## ordered CaMg<sub>0.5</sub>Zn<sub>1.5</sub> [P6<sub>3</sub>/mmc], neutral Zn-on-Ca antisite, 36-atom cell, from the pure elements
PET-OMat-S (machine-learned potential) results
formation energy E<sub>f</sub>: 0.60 eV

## HgCu<sub>2</sub>GeS<sub>2</sub>Se<sub>2</sub> [Fmm2]
HSE12 results
computed band gap: 1.17 eV

## yttrium scandium nitride (YSc<sub>5</sub>N<sub>6</sub>) [P4/mmm], Pb replacing Sc (site 2 of 3), 1 in 20
r2SCAN+rVV10 results
energy of substitution: 7.18 eV

## intermetallic Ca<sub>2</sub>RhAl<sub>3</sub> [R-3m], neutral Ca-on-Al antisite, 24-atom cell
PBEsol results
density of electronic states g(E) within roughly 0.4 eV on either side of the Fermi level: 0.535 states/eV per atom

## intermetallic CaRhBi(100) surface [Pnma], 3.6 Å film
PBEsol results
ionization potential (IP): 3.54 eV

## titanium nickel arsenide (Ti<sub>6</sub>NiAs<sub>2</sub>), (10-10) film, about 12 Å thick (on the ordered crystal's own axes), with Zr for the outermost Ti
r²SCAN results
net magnetic moment μ: 0.19 Bohr magnetons per atom

## SiAsS [P-1], sheet, 1 layer
rev-vdW-DF2 results
electron band mass: 0.28 m_0

## CuGa2AsSe2 [Cmc21], (010) surface, 3.4 Å film
MACE-MPA-0 (machine-learned potential) results
surface energy γ: 0.28 J m⁻²